{"compound": "Si(100)-(2×1), with one Cl on each dimer atom", "system": "etch step (*Ge)(*Si)(*SiCl)SiCl + HCl(g) → (*Ge)(*Si)SiCl2 + *SiHCl (HCl breaking the Si-Si dimer bond; Ge in place of one of the site's Si neighbours), 1.18 nm² cell", "method": "transition-state theory on rev-vdW-DF2//r2SCAN+rVV10", "remark": "r2SCAN+rVV10 missed its lab check on barriers; a lower path may exist", "log10 of the rate of crossing the barrier in s⁻¹ (from the gas at 1 Torr, per free site, 25 °C)": -21.7, "log10 of the rate of crossing the barrier in s⁻¹ (from the gas at 1 Torr, per free site, 250 °C)": -11.3, "log10 of the rate of crossing the barrier in s⁻¹ (from the gas at 1 Torr, per free site, 600 °C)": -5.6, "log10 of the rate constant of crossing the barrier in s⁻¹ (from the adsorbed state, 25 °C)": -15.3}
{"compound": "amorphous SiO2 with 4.1 OH per nm²", "system": "reaction O-H* + Si2Cl6 → O-Si(SiCl3)Cl2* + HCl (first ligand exchange; SiCl3 = trichlorosilyl), 1.45 nm² cell", "method": "transition-state theory on RPBE//r2SCAN+rVV10", "remark": "r2SCAN+rVV10 missed its lab check on barriers; one patch of a glass that a learned potential made", "log10 of the rate of crossing the barrier in s⁻¹ (from the gas at 1 Torr, per free site, 100 °C)": -20.9, "log10 of the rate of crossing the barrier in s⁻¹ (from the gas at 1 Torr, per free site, 200 °C)": -16.7, "log10 of the rate of crossing the barrier in s⁻¹ (from the gas at 1 Torr, per free site, 300 °C)": -13.9, "log10 of the rate of crossing the barrier in s⁻¹ (from the gas at 1 Torr, per free site, 400 °C)": -11.9}
{"compound": "clean Si0.75Ge0.25(001)-(2×1), coherently strained to the Si lattice constant (−1.0%)", "system": "reaction SiH3CH3(g) → SiH2CH3* + H* (dissociative adsorption) at the two atoms of one dimer (bare Ge and bare Ge), 2.36 nm² simulation cell", "method": "transition-state theory on r2SCAN+rVV10", "remark": "this method missed its lab check on barriers; one random arrangement of the alloy", "log10 of the rate of crossing the barrier in s⁻¹ (from the gas at 1 Torr, per free site, 400 °C)": 1.1, "log10 of the rate of crossing the barrier in s⁻¹ (from the gas at 1 Torr, per free site, 600 °C)": 1.4, "log10 of the rate of crossing the barrier in s⁻¹ (from the gas at 1 Torr, per free site, 800 °C)": 1.6, "log10 of the rate of crossing the barrier in s⁻¹ (from the gas at 1 Torr, per free site, 1000 °C)": 1.8, "log10 of the rate constant of crossing the barrier in s⁻¹ (from the adsorbed state, 400 °C)": 8.0, "log10 of the rate constant of crossing the barrier in s⁻¹ (from the adsorbed state, 600 °C)": 9.0}
{"compound": "4H-SiC(000-1), with one H on each top C atom", "system": "etch step (*Si)3CH + H2O(g) → (*Si)3C(OH) + H2(g) (H2O replacing H), 0.98 nm² cell", "method": "transition-state theory on RPBE//r2SCAN+rVV10", "remark": "r2SCAN+rVV10 missed its lab check on barriers; a lower path may exist; on the hexagonally stacked one of this polytype's two terraces", "log10 of the rate of crossing the barrier in s⁻¹ (from the gas at 1 Torr, per free site, 25 °C)": -72.1, "log10 of the rate of crossing the barrier in s⁻¹ (from the gas at 1 Torr, per free site, 250 °C)": -39.9, "log10 of the rate of crossing the barrier in s⁻¹ (from the gas at 1 Torr, per free site, 600 °C)": -22.6}
{"compound": "Si0.5Ge0.5(100)-(2×1), with one Cl on each dimer atom", "system": "etch step Cl2(g) → Cl (on the site's neighbour Ge and the site's own Ge) + Cl (on the site's own Ge), with the surface's Ge-Ge parted (the first reaction of Cl2 near the Ge-Si back bond of (*Ge)(*Si)GeCl2; once the site has reacted with 1 Cl2), at a site with one Ge that starts bonded to Cl at 2.18, Cl at 2.27, Si at 2.44 and Ge at 2.52 Å, 1.22 nm² cell", "method": "transition-state theory on HSE06-D3(BJ)//r2SCAN+rVV10 with a ωB97M-V cluster correction", "remark": "r2SCAN+rVV10 missed its lab check on barriers; another bond may react more easily; includes the strain of a crowded layer; one random arrangement of the alloy", "log10 of the rate of crossing the barrier in s⁻¹ (from the gas at 1 Torr, per free site, 25 °C)": -10.7, "log10 of the rate of crossing the barrier in s⁻¹ (from the gas at 1 Torr, per free site, 250 °C)": -5.1, "log10 of the rate of crossing the barrier in s⁻¹ (from the gas at 1 Torr, per free site, 600 °C)": -2.0, "log10 of the rate constant of crossing the barrier in s⁻¹ (from the adsorbed state, 25 °C)": -3.4, "log10 of the rate constant of crossing the barrier in s⁻¹ (from the adsorbed state, 250 °C)": 3.1}
{"compound": "β-phase Si3N4 (0001) surface functionalized with NH2 at 6.0 groups/nm² and NH at 6.0 groups/nm²", "system": "etch step (*N)2SiF2 + HCOOH(g) → (*N)SiF2(OCHO) + *NH (HCOOH breaking the Si-N back bond; once the site has reacted with 1 HF; the site also has a dative bond to *NH2), lateral cell size: 1.50 nm²", "method": "transition-state theory on RPBE//r2SCAN+rVV10", "remark": "r2SCAN+rVV10 missed its lab check on barriers", "log10 of the rate of crossing the barrier in s⁻¹ (from the gas at 1 Torr, per free site, 250 °C)": -40.6, "log10 of the rate of crossing the barrier in s⁻¹ (from the gas at 1 Torr, per free site, 600 °C)": -24.6, "log10 of the rate constant of crossing the barrier in s⁻¹ (from the adsorbed state, 25 °C)": -61.6, "log10 of the rate constant of crossing the barrier in s⁻¹ (from the adsorbed state, 250 °C)": -30.4}
{"compound": "(OH + H)/GaN(10-10) (1 OH per top Ga site, 1 H per top N site)", "system": "etch step *Ga + *OH + HF(g) → *Ga-F + H2O(g) (HF turning OH into H2O), lateral cell size: 0.99 nm²", "method": "transition-state theory on HSE06-D3(BJ)//r2SCAN+rVV10", "remark": "not checked against measurements; the products lie above the transition state", "log10 of the rate of crossing the barrier in s⁻¹ (from the gas at 1 Torr, per free site, 600 °C)": 4.6, "log10 of the rate constant of crossing the barrier in s⁻¹ (from the adsorbed state, 25 °C)": 7.9, "log10 of the rate constant of crossing the barrier in s⁻¹ (from the adsorbed state, 250 °C)": 9.7, "log10 of the rate constant of crossing the barrier in s⁻¹ (from the adsorbed state, 600 °C)": 10.7}
{"compound": "(2×1) Ge(100) with one chlorine atom chemisorbed on each atom of the surface dimers", "system": "etch step (*Ge)2(*GeCl)GeCl + Br2(g) → (*Ge)2GeBrCl + *GeBrCl (Br2 breaking the Ge-Ge dimer bond), lateral cell size: 1.28 nm²", "method": "transition-state theory on HSE06-D3(BJ)//r2SCAN+rVV10 with a ωB97M-V cluster correction", "remark": "r2SCAN+rVV10 missed its lab check on barriers; a lower path may exist", "log10 of the rate of crossing the barrier in s⁻¹ (from the gas at 1 Torr, per free site, 25 °C)": -5.4, "log10 of the rate of crossing the barrier in s⁻¹ (from the gas at 1 Torr, per free site, 250 °C)": -2.2, "log10 of the rate of crossing the barrier in s⁻¹ (from the gas at 1 Torr, per free site, 600 °C)": -0.4, "log10 of the rate constant of crossing the barrier in s⁻¹ (from the adsorbed state, 25 °C)": 1.7, "log10 of the rate constant of crossing the barrier in s⁻¹ (from the adsorbed state, 250 °C)": 6.1}
{"compound": "clean Si(001)-(2×1) surface", "system": "reaction SiH2Cl2(g) → SiHCl2* + H* (dissociative adsorption; SiHCl2 goes to the P atom and H to the Si atom) at the two atoms of one dimer (bare Si and bare P), 2.36 nm² simulation cell", "method": "transition-state theory on r2SCAN+rVV10", "remark": "this method missed its lab check on barriers; a lower path may exist", "log10 of the rate of crossing the barrier in s⁻¹ (from the gas at 1 Torr, per free site, 400 °C)": -0.1, "log10 of the rate of crossing the barrier in s⁻¹ (from the gas at 1 Torr, per free site, 600 °C)": 0.3, "log10 of the rate of crossing the barrier in s⁻¹ (from the gas at 1 Torr, per free site, 800 °C)": 0.5, "log10 of the rate of crossing the barrier in s⁻¹ (from the gas at 1 Torr, per free site, 1000 °C)": 0.8, "log10 of the rate constant of crossing the barrier in s⁻¹ (from the adsorbed state, 400 °C)": 7.4, "log10 of the rate constant of crossing the barrier in s⁻¹ (from the adsorbed state, 600 °C)": 8.3}
{"compound": "bare monoclinic HfO2(001)", "system": "etch step CH2F2(g) → CH2F (on 1 Hf and 1 O) + F (on 2 Hf) (CH2F2 breaking its C-F bond), 1.06 nm² cell", "method": "transition-state theory on r2SCAN+rVV10", "remark": "not checked against measurements; the surface is metastable, as it has a lower form", "log10 of the rate of crossing the barrier in s⁻¹ (from the gas at 1 Torr, per free site, 250 °C)": -0.7, "log10 of the rate of crossing the barrier in s⁻¹ (from the gas at 1 Torr, per free site, 600 °C)": 0.4, "log10 of the rate constant of crossing the barrier in s⁻¹ (from the adsorbed state, 25 °C)": -4.1, "log10 of the rate constant of crossing the barrier in s⁻¹ (from the adsorbed state, 250 °C)": 2.9, "log10 of the rate constant of crossing the barrier in s⁻¹ (from the adsorbed state, 600 °C)": 6.7}
{"compound": "HfF4(100)", "system": "ligand transfer F* + B(CH3)3 → CH3* + BF(CH3)2, which hands CH3 to a top Hf atom (originally bonded to 6 F), 1.52 nm² cell", "method": "transition-state theory on r2SCAN+rVV10", "remark": "this method missed its lab check on barriers; the products lie above the transition state", "log10 of the rate of crossing the barrier in s⁻¹ (from the gas at 1 Torr, per free site, 150 °C)": -1.8, "log10 of the rate of crossing the barrier in s⁻¹ (from the gas at 1 Torr, per free site, 250 °C)": -1.6, "log10 of the rate of crossing the barrier in s⁻¹ (from the gas at 1 Torr, per free site, 350 °C)": -1.4, "log10 of the rate constant of crossing the barrier in s⁻¹ (from the adsorbed state, 150 °C)": 5.7, "log10 of the rate constant of crossing the barrier in s⁻¹ (from the adsorbed state, 250 °C)": 6.6, "log10 of the rate constant of crossing the barrier in s⁻¹ (from the adsorbed state, 350 °C)": 7.3}